Within r²SCAN, an O atom (bonded to 3 In and 1 Ga; 2.70 Å from the defect) at an O vacancy (charge +2; the missing O was bonded to 1 In, 1 Ga and 2 Zn; nearest metals Zn at 2.1 Å, In at 2.2 Å, Zn at 2.3 Å, Ga at 2.6 Å and Ga at 3.6 Å) in amorphous InGaZnO4 generated with a cooling rate of 3 K/ps (remark: such values missed their lab check; a learned potential made the glass; includes a lasting rearrangement of the glass) is found to have a ¹⁷O NMR quadrupolar coupling parameter C_Q of -3.57 MHz and an asymmetry parameter η of the electric field gradient tensor of 0.69.